DFT results

| formula | space group | system | theory | remark | result |
|---|---|---|---|---|---|
| splitting of the silicon–hydrogen bond of Si(SiH3)(SnH3)(OH)–H (a cluster mimicking SiGeSn) by the HF2⁻ anion in water | - | 3 extra explicit H2O, [etchant] = 1 M, associative pathway | ωB97M-V/SMD//B3LYP-D4 | this method missed its lab check; the change with temperature is unreliable | overall free-energy barrier ΔG‡ (80 °C, largest climb from the reactants or any earlier minimum) 66.4 kJ mol⁻¹; decadic logarithm of the Eyring–Polanyi rate per bond in s⁻¹ at 80 °C with etchant at 1 mol dm⁻³ 3.0 |
| CHOH adsorbed on the (0001) face of ruthenium with an existing adlayer of 2.5 acac/nm² | - | 1.59 nm² cell, acac: acetylacetonate | r2SCAN+rVV10//rev-vdW-DF2 | the same calculation in rev-vdW-DF2 missed its lab check on clean surfaces | ΔE_form with CH4, H2O and H2 gases as the energy reference 1.13 eV |
| α-cristobalite SiO2(101) with 4.9 single silanols per nm² | - | surface O atom (bonded to H and Si, and to W of the adsorbate; donating an H bond to O; 0.2 Å below the adsorbate-free surface's top heavy atom) beside intact adsorbed WO2Cl2, coverage 0.61 per nm² | HSE06 ΔSCF on r2SCAN+rVV10 geometries | its lab check passed, but had no case like this | BE(O 1s) relative to E_vac of the surface prior to adsorption (single-line experimental calibration) 538.98 eV; O 1s relative binding energy (substrate line set to zero) 1.03 eV |
| polar orthorhombic (Pca21) HfO2 with Mg on 6.25% of the cation sites and Nb on 12.5% of the cation sites | - | zero stress, single Hf26Nb4Mg2O64 SQS, single domain, axis 1 ∥ long axis, axis 3 ∥ P (fluorite reference) | DFT-LDA | not checked against measurements | stiffness tensor element c44 88 GPa; stiffness tensor element c55 92 GPa; stiffness tensor element c66 132 GPa |
| bond scission of adsorbed N2O that gives N2* and O* on platinum (111) | - | - | harmonic transition-state theory on optB88-vdW//rev-vdW-DF2 | the same calculation in rev-vdW-DF2 missed its lab check on barriers | log10 of the forward rate constant in s⁻¹ at 200 °C 8.4; log10 of the forward rate constant in s⁻¹ at 300 °C 9.0; log10 of the forward rate constant in s⁻¹ at 400 °C 9.4; common logarithm of the rate constant of the back reaction in s⁻¹ per site, at 300 °C and unit coverages -5.9; log10 of the reaction probability per incident gas molecule at 300 °C -4.3 |
| LaCu2Si2 | I4/mmm | - | r2SCAN+SOC + Boltzmann transport | the same calculation in r2SCAN missed its lab check | ρ_ph along the a axis at 673 K 31.4 uOhm cm; electrical resistivity due to phonon scattering at 673 K, current along c 29.5 uOhm cm; orientationally averaged phonon-limited resistivity at 673 K 30.7 uOhm cm |
| fluorinated m-HfO2 (001) bearing 7.6 bridge-bonded F per nm² | - | recoil ejection of HfF2 from the surface, outward kick normal to the surface on all of HfF2 including shared ligands, 4 Hf-O and 2 F-Hf bonds to the surface, Hf 1.13 Å below the highest atom, A = 1.06 nm², T = 0 K | r²SCAN | not checked against measurements | frozen-fragment dissociation energy for loss of neutral HfF2 17.64 eV |
| Zr(CH3)2_ad → Zr(CH3)_ad + CH3_ad on ZrSi2(021) (Si-term., c < a < b) | - | - | r2SCAN+rVV10//rev-vdW-DF2 | this method puts whole depositions too far uphill | ΔE_rxn (species adsorbed separately) -0.79 eV |
| the reaction Al(C2H5)Cl2* → Al(C2H5)Cl* + Cl* on Al-terminated Ni2Al3(10-11) | - | - | r2SCAN+rVV10//rev-vdW-DF2 | this method puts whole depositions too far uphill | ΔE_rxn (species adsorbed separately) 0.12 eV |
| pseudomorphic Al0.25Ga0.75N on GaN(0001) | - | Ga atom (bonded to 3 N at 1.94 Å; 2.0 Å from the defect's centre; 3.5 Å into the Al0.25Ga0.75N from the interface at the N face (000-1) of GaN) at an N vacancy (charge +1; 4.1 Å into the Al0.25Ga0.75N from the interface at the N face (000-1) of GaN) in a stack | r2SCAN ΔSCF on HSE06 geometries | atoms' shifts narrowly missed their lab check; one small model of the interface; the alloy is an ordered stand-in | Ga 2p binding energy shift with respect to the same atom without the defect 0.50 eV |
| diamond cubic Si | Fd-3m | Pt on Si's site next to interstitial Si, net spin 1 μB at charge +1 and 0 μB at charge 0 | r²SCAN | it has rearranged away from the named sites; one charge would lose its carrier to a band; depends on the cell's size; such values missed their lab check | lattice relaxation energy in charge state +1, starting from the relaxed structure of charge state 0 0.02 eV; Huang–Rhys factor on the q = +1 potential energy surface, starting from the q = 0 structure 0.79; effective mode energy in charge state +1, one-dimensional +1/0 configuration coordinate 19 meV; lattice relaxation energy in charge state 0, starting from the relaxed structure of charge state +1 0.03 eV; Huang–Rhys factor on the q = 0 potential energy surface, starting from the q = +1 structure 1.2; effective mode energy in charge state 0, one-dimensional +1/0 configuration coordinate 26 meV |
| reactant complex of the gas-phase ligand exchange AlH(CH3)2 + Si(CH3)3(N(CH3)2) → Al(N(CH3)2)(CH3)2 + SiH(CH3)3 | - | S = 0 | r2SCAN-D4//ωB97X-D3(BJ) | not checked against measurements | enthalpy change from the free reactants at 298 K -109.1 kJ mol⁻¹ |
| aqueous cleavage of the Si-C bond of SiF3-CH2SiH3 (a cluster model of SiC or SiCO) by water (helped by ethylenediamine) | - | 3 extra explicit H2O, [etchant] = 1 M, associative pathway | LC-ωPBE-D3(BJ)/SMD//B3LYP-D4 | this method missed its lab check | Gibbs free energy change from the separated reactants to the product complex at 25 °C -119.6 kJ mol⁻¹ |
| AlClI* → AlI* + Cl* on Al/Cu-terminated θ-CuAl2(101) | - | - | harmonic transition-state theory on r2SCAN+rVV10//rev-vdW-DF2 | the same calculation in rev-vdW-DF2 missed its lab check on barriers; the surface itself rearranges | log10 of the forward rate constant in s⁻¹ at 200 °C 8.5; log10 of the forward rate constant in s⁻¹ at 300 °C 9.2; log10 of the forward rate constant in s⁻¹ at 400 °C 9.6; common logarithm of the rate constant of the back reaction in s⁻¹ per site, at 300 °C and unit coverages 8.3 |
| ordered Hf0.5Zr0.5O2 | Pc | W–vacancy defect pair (W_Hf–V_O), polar orthorhombic phase, Hf and Zr in alternate (001) planes, charge -1, spin 1/2, on the O site with 1 Hf and 2 Zr at a mean 2.11 Å, about C1 symmetry, nucleus: Zr with 6 O at 2.02 to 2.27 Å, 3.1 Å from the atom with the most spin | r2SCAN on HSE06 geometries | this charge is never the stable one; the ground state is unsure | site spin magnetisation (Voronoi-cell integration) -0.001 electrons |
| product complex of the gas-phase reaction Hf(N(CH3)2)4 + C6H5OH → Hf(OC6H5)(N(CH3)2)3 + HN(CH3)2 | - | singlet; second reactant: a molecular model of a phenolic hydroxyl; surface modeled: an oxidised carbon mask, or a resist | ωB97X-D3(BJ) | - | d(Hf–N) for the bond broken by the reaction 2.49 Å; bond order (Mayer) of the Hf–N bond broken on going from reactants to products 0.29; d(H–O) for the bond broken by the reaction 2.78 Å; bond order (Mayer) of the H–O bond broken on going from reactants to products 0.00; distance between the Hf and O atoms that become bonded in the reaction 2.02 Å; Hf-O Mayer bond order (bond formed by the reaction) 0.87 |
| the reactant complex of the gas-phase oxygen transfer MoBr4 + N2O → MoOBr4 + N2 | - | triplet | r2SCAN-D4//ωB97X-D3(BJ) | not checked against measurements | enthalpy change from the free reactants at 298 K -7.2 kJ mol⁻¹ |
| amorphous indium gallium zinc oxide with an atomic ratio of In:Ga:Zn = 1:2:1 | - | In atom (bonded to 6 O; to 7 O without the defect; 2.39 Å from the defect) at an O vacancy (charge +2; the missing O was bonded to 1 In and 2 Ga; nearest metals In at 2.4 Å, Ga at 2.4 Å, Zn at 2.7 Å, Zn at 2.8 Å and Zn at 3.0 Å) | LAK on r2SCAN geometries | such values missed their lab check, which had only other elements; a learned potential made the glass | ¹¹⁵In quadrupole coupling C_Q (eQV_zz/h) -187 MHz |
| Ge-doped zinc-blende Zn0.67Mg0.33O (4.17% of cation sites) with 4.17% compensating cation vacancies | - | fully relaxed, single Zn28Mg16Ge2O48 SQS | r2SCAN+rVV10 | - | average Bader charge of Zn 1.27 e; average Bader charge of Mg 1.73 e; average Bader charge of Ge 2.42 e; average Bader charge of O -1.42 e |
| bare Cu(100) facet | - | reaction NH3 → NH2* + H* (dissociative adsorption), 1.01 nm² simulation cell | transition-state theory on r2SCAN+rVV10 | this method missed its lab check on barriers | log k (base 10, s⁻¹) referenced to the adsorbed state, T = 400 °C 3.0 |
| Ta2N | P-31m | C migration by the interstitial mechanism, at rest C takes a site of N and pushes that atom out, in the fastest direction, within the (001) plane, under 1 bar each of CH4 and H2, as if the solution stayed dilute and no compound formed | r2SCAN + harmonic transition-state theory | not checked against measurements; the lowest interstitial has a host atom off its site, which may take a high barrier to reach; in the undisturbed crystal it would dissolve less, bind to vacancies more strongly and perhaps move faster; reaching this path from the most stable site may cost more | log10 permeability in atoms/(m·s) at 100 °C -24.5 |
| a-In-Zn-O (cation ratio In:Zn = 1:2) | - | O atom (bonded to 2 In and 2 Zn; 3.19 Å from the defect) at an O vacancy holding one H (charge -1; as H on metal; the missing O was bonded to 3 Zn; nearest metals Zn at 1.7 Å, Zn at 1.7 Å, Zn at 2.8 Å, Zn at 3.1 Å and In at 3.1 Å) | r²SCAN | such values missed their lab check; a learned potential made the glass; it may ionize in a larger cell; metals trap two of the electrons, and in HSE06 such forms are almost never as stable as charge +1; includes a lasting rearrangement of the glass | ¹⁷O C_Q 2.84 MHz; electric-field-gradient (EFG) asymmetry η 0.43 |
| amorphous In-Ga oxide (In:Ga = 1:2) | - | In atom (bonded to 6 O; to 5 O without the defect; 3.20 Å from the defect) at an O vacancy (charge +2; the missing O was bonded to 2 In and 1 Ga; nearest metals Ga at 2.0 Å, In at 2.1 Å, In at 2.5 Å, In at 3.0 Å and In at 3.2 Å) | r²SCAN | not checked against measurements; a learned potential made the glass; without the cell's charged background, about 0.2 eV higher per unit of positive charge; with the core hole its sign may differ | initial-state In 1s core-level binding energy shift relative to the In average in the defect-free film -0.21 eV; initial-state indium 1s core-electron binding energy minus that of the same atom without the defect -0.12 eV |
| encounter complex in the gas-phase silyl-transfer reaction between RhCl3 and SiH2Cl2 yielding Rh(SiHCl2)Cl2 and HCl | - | S = 0 | ωB97X-D3(BJ) | - | Rh···Cl separation in the additional bonding contact between the reactants 2.54 Å; Mayer bond order for the additional inter-reactant Rh-Cl bond 0.35; Rh···H separation in the additional bonding contact between the reactants 1.72 Å; Mayer bond order for the additional inter-reactant Rh-H bond 0.33; sum of Hirshfeld atomic charges Σq over the fragment from reactant 1 -0.22 e |